DFT results

At the HSE06+D3 level, C₄H₁₂CuN₂O₄ (No. 14) (at 0.5 GPa) (remark: doubtful: two programs disagree under rVV10) shows an average electron effective mass of 4.95 m₀.
According to r2SCAN, MgC2 (P42/mnm) (-1.5% biaxial strain in the (100) plane) has an average electron effective mass of 0.43 m₀.
According to r2SCAN, PbSnS3 (Cmcm) has an average electron effective mass of 0.64 m₀.
At the PBEsol level, BaLi4Bi2 (R-3m) shows an average electron effective mass of 0.34 m₀.
At the r2SCAN level, KB₂AsO₆ (No. 148) shows an average electron effective mass of 1.02 m₀.
According to AM05, demicheleite-(Cl) (BiSCl) has an average electron effective mass of 0.71 m₀.
At the PBEsol level, MgZn₆S₆Se (No. 160) (-1% biaxial strain in the (0001) plane) shows an average electron effective mass of 0.17 m₀.
At the r2SCAN level, Ga2Sc3N5 (C2/m) (+3% biaxial strain in the (010) plane, other dimensions held) shows an average electron effective mass of 0.51 m₀.
At the AK13 level, Li₂GeTe₃ (No. 9) shows an average electron effective mass of 0.63 m₀.
At the PBEsol level, BiNbO4 (P-1) shows an average electron effective mass of 0.96 m₀.
At the TASK level, Li₅NI₂ (No. 71) shows an average electron effective mass of 0.44 m₀.
According to r2SCAN, Al2CO (R-3m) has an average electron effective mass of 0.31 m₀.
At the r2SCAN+rVV10 level, CdPb4SeTe4 (Imm2) shows an average electron effective mass of 0.23 m₀.
According to HSE06, 2H-MoTe2 (P63/mmc) has an average electron effective mass of 0.48 m₀.
At the r2SCAN+D3(BJ) level, Sc₃SbSe₂Te₄ (No. 6) shows an average electron effective mass of 0.72 m₀.
According to PBEsol, H6InGaN2F6 (Cm) (+1% biaxial strain in the (001) plane) has an average electron effective mass of 0.55 m₀.
According to revTPSS, Mg₂InSbO₆ (No. 146) has an average electron effective mass of 0.30 m₀.
At the r2SCAN+D3(BJ)-ATM level, C₃H₇NO₂S (No. 19) shows an average electron effective mass of 2.46 m₀.
According to v2-sregTM, Bi₂S₂Se (No. 160) has an average electron effective mass of 0.20 m₀.
At the PBEsol level, K₂PtBr₆ (No. 128) (remark: doubtful) shows an average electron effective mass of 0.66 m₀.
At the HSE06 level, NaAlSiS4 (I-4) (remark: doubtful: two programs disagree under PBEsol) shows an average electron effective mass of 0.86 m₀.
At the r2SCAN level, cubic double perovskite Pb₂InNbO₆ shows an average electron effective mass of 0.29 m₀.
According to HSE06, Au₂CdGeS₃Se (No. 8) has an average electron effective mass of 0.32 m₀.
At the MS0 level, Hf₂N₂Se (No. 194) (-0.8% biaxial strain in the (0001) plane) shows an average electron effective mass of 0.42 m₀.
According to MS-B86bl, LiAlO2 (P63/mmc) (at 8 GPa) has an average electron effective mass of 0.50 m₀.
According to r2SCAN+D3(BJ), HfSn2SSe5 (P3m1) (+0.75% uniaxial strain along [1-100]) (remark: doubtful) has an average electron effective mass of 0.41 m₀.
According to r2SCAN, Li12As2BiP (Imm2) has an average electron effective mass of 0.29 m₀.
According to PBEsol, RbTaBr6 (R-3m) (on the lattice of RbTaCl6) has an average electron effective mass of 0.87 m₀.
According to PBEsol, chalcopyrite CdSiAs₂ has an average electron effective mass of 0.05 m₀.
At the revTPSS level, ZrSiC₂ (No. 156) shows an average electron effective mass of 0.32 m₀.
According to MGGAC, GeH3Cl (Cmc21) (at 4 GPa) (remark: doubtful) has an average electron effective mass of 0.56 m₀.
According to PBEsol, CsMg₂Cd₂As₃ (No. 115) has an average electron effective mass of 0.09 m₀.